First-principles data

Ca₂BiTaO₆ (I4/m, #87); DFT-PBE; hole mass (harmonic mean over directions): 0.472 m_e
SnGe3SSe3 (Pm), -1.5% uniaxial strain along [001]; DFT (LDA); hole mass (harmonic mean over directions): 0.315 m_e; energy relative to the unstrained cell: 1.038 meV/atom; uniaxial stress, positive in tension: -1.012 GPa